DFT results

transition-state theory on PBEsol run on a single W adatom on Ru(0001) with Zn in a quarter of its top layer (remark: not checked against measurements; the added element's arrangement is assumed) finished: rate per path of hopping in the easiest direction (25 °C) = 8e-19 s⁻¹, rate per path of hopping in the easiest direction (100 °C) = 1.1e-12 s⁻¹, rate per path of hopping in the easiest direction (250 °C) = 1.1e-05 s⁻¹, rate per path of hopping in the easiest direction (400 °C) = 0.084 s⁻¹
BEEF-vdW on rescaled rev-vdW-DF2 geometries run on Pd in place of one Ti atom 5.1 Å below the Si/Ti-terminated TiSi(210) surface, axes b < c < a (remark: the same calculation in rev-vdW-DF2 missed its lab check on pure metals) finished: substitution energy (Pd taken from solid Pd, Ti returned to solid Ti) = 1.77 eV